r²SCAN on r²SCAN+rVV10 geometries predicts that a free-standing (111) slab of polar orthorhombic (Pca21) ZrO2 with 5 cation layers (polar axis c, with 4 HF taken up on each face per 46 Å² cell) (remark: not checked against measurements; includes the effect of the field from its faces' net charge) has an excess energy per surface area (mean of both faces, relative to the crystal and free HF at 0 K) of -0.916 J/m², an energy relative to the bulk monoclinic (P21/c) phase and free HF at 0 K of -211.6 meV per cation and an energy change from the bare film (per HF taken up, negative if favorable) of -1.617 eV.
PBEsol in Quantum ESPRESSO on r²SCAN+rVV10 geometries gives a slab model of the orthorhombic Pbcn HfO2 (111) surface (free-standing, 5 cation layers) (indexed on a 4.9 × 5.7 × 5.2 Å cell, in-plane lattice relaxed, with areas as cut, bare) (remark: not checked against measurements; the film left that phase as it relaxed, and what it became depends on the search) an excess energy per surface area (mean of both faces, relative to the crystal) of 0.966 J/m².